[HSE06] HfVS2Se2 (C2/m) (remark: doubtful: it includes the strain energy of another functional's geometry): enthalpy of formation = -1.25 eV atom⁻¹
[PBEsol] ordered K0.5Na0.5CdBi (P4mm): enthalpy of formation = -0.27 eV atom⁻¹
[r2SCAN] BaF2 (P63/mmc): enthalpy of formation = -4.12 eV atom⁻¹ [measured: BaF2 (Fm-3m): formation enthalpy = -1207.1 kJ/mol (298 K)]
[SCAN+rVV10] HfSnSe2Te2 (P-3m1): enthalpy of formation = -0.71 eV atom⁻¹